DFT results

Sn incorporated on the Al sublattice (Sn_Al) in Ni4Al (#12) (1 of 6 replaced) was studied in HSE06 hybrid DFT, where its electronic DOS in a window of about ±0.4 eV centered on the Fermi energy equals 0.682 states/eV per atom.